DFT results

* NiGeF₄ (C2/c), at 3 GPa: HISS net moment 0.33 μB/atom